Computed values

r²SCAN+rVV10 gives the (100) face of LaZnPO (space group P4/nmm) (8.0 Å thick layer) an E_vac − E_VBM of 4.05 eV.
r2SCAN gives the (010) surface of FeSeS (space group P21/c) (8.3 Å film) an E_vac − E_VBM of 5.10 eV.
r²SCAN+D3(BJ) predicts that a sheet of HfSeTe (space group C2/m) (N = 2 layers) has an E_vac − E_VBM of 5.05 eV.
LDA predicts that the (101) surface of Ag2CdI4 (space group I-42m) (11.3 Å film) has an E_vac − E_VBM of 6.19 eV.
HSE06 predicts that a Sc dopant on an Y site (ScY) in a sheet of Y2CI2 (site fraction 1/14) has an E_vac − E_VBM of 5.61 eV.
PBEsol gives the (010) face of ordered Hg0.5Zn0.5S0.25Te0.75 (space group Cm) (8.7 Å thick layer) an E_vac − E_VBM of 5.31 eV.
r2SCAN gives the (11-20) face of Ca2AsI (space group R-3m) (8.7 Å thick layer) an E_vac − E_VBM of 3.97 eV.
r2SCAN gives the (11-20) surface of CsEuS2 (space group R-3m) (4.1 Å film) an E_vac − E_VBM of 4.76 eV.
HSE06 predicts that the (110) face of ordered PbS0.5Se0.5 (space group I4_1/amd) (10.6 Å thick layer) has an E_vac − E_VBM of 4.65 eV.
PBEsol predicts that the (100) face of ordered Sr0.5Ca0.5Te2 (space group P4/nbm) (3.4 Å thick layer) has an E_vac − E_VBM of 4.73 eV.
PBEsol predicts that the (010) face of ordered Cd0.2Hg0.4Zn0.4Se (space group Imm2) (6.3 Å thick layer) has an E_vac − E_VBM of 5.29 eV.
HSE06 gives the (11-20) face of RbScGeBr6 (space group P312) (10.5 Å thick layer) an E_vac − E_VBM of 6.81 eV.